Calculated properties

formula  space group  functional  result
ScSb3Te6  P-1  r2SCAN+rVV10  computed least direct gap 0.89 eV
NbP2Se7  No. 12  r2SCAN+rVV10  computed least direct gap 1.03 eV
cubic CsFeO2  -  HSE06  computed least direct gap 5.07 eV; density 4.73 g/cm³
K3TiTe3  Cmce  HSE06  computed least direct gap 2.23 eV
Li2CuFeO4  No. 13  r2SCAN+U  computed least direct gap 0.76 eV
In12P10S3  Cmc21  HSE06  computed least direct gap 1.65 eV
ScInS2  No. 166  HSE06  computed least direct gap 2.12 eV
Cs2SnGeCl6  Fm-3m  HSEsol  computed least direct gap 1.10 eV; computed band gap with spin-orbit coupling 0.83 eV; density 3.60 g/cm³; energy above competing phases 40 meV/atom
Sn2ClF3  No. 198  HSE06  computed least direct gap 4.56 eV
Cs3Au3Bi2  P21/m  HSE06  computed least direct gap 1.54 eV; computed band gap with spin-orbit coupling 1.52 eV
PdNbO4  No. 13  r²SCAN  computed least direct gap 0.69 eV
AgAsO3  R-3  HSE06  computed least direct gap 2.21 eV
MgTeO4  P21/c  HSE06  computed least direct gap 3.35 eV
Be6C2O3  No. 167  HSE06  computed least direct gap 3.53 eV
CsVWO6  No. 9  HSE06  computed least direct gap 4.28 eV; density 5.81 g/cm³
LuMg(NO3)5  P1  HSE06  computed least direct gap 5.76 eV; density 2.41 g/cm³; energy above competing phases 7 meV/atom
BaLaMnF7  No. 14  HSE06  computed least direct gap 6.04 eV; density 5.10 g/cm³
ZnTiN2  P-4m2  HSE06  computed least direct gap 4.02 eV
YCuZnAs2  No. 156  HSE06  computed least direct gap 1.18 eV
Be4SiN4  P-43m  r²SCAN  computed least direct gap 3.81 eV
Na4MgWO6  No. 43  HSE06  computed least direct gap 5.06 eV; computed band gap with spin-orbit coupling 4.89 eV
LiCuMn3Se4  P3m1  HSE06  computed least direct gap 1.98 eV
CdBr2Cl3  No. 2  HSE06  computed least direct gap 1.87 eV; computed band gap with spin-orbit coupling 1.81 eV
Sc2GaN3  No. 186  r²SCAN  computed least direct gap 2.67 eV